compound  case  functional  remark  Arrhenius parameter E_a of molecular desorption at 400 °C [eV]  common logarithm of k_des in s⁻¹ for the molecularly adsorbed species leaving intact at 250 °C  common logarithm of k_des in s⁻¹ for the molecularly adsorbed species leaving intact at 400 °C  common logarithm of k_des in s⁻¹ for the molecularly adsorbed species leaving intact at 550 °C
amorphous Al2O3 with 7.2×10¹⁴ OH/cm²  MoCl5 adsorbed on a full inhibitor layer of methanethiol (bound by MeSH + OH* → CH3S* + H2O; 4.5 per nm²), less one molecule per cell,, supercell area of 1.11 nm²  transition-state theory on rev-vdW-DF2//r2SCAN+rVV10  not checked against measurements; one patch of a glass that a learned potential made; the slab has a lower form; with estimated vibrations  1.43  5.6  8.7  10.7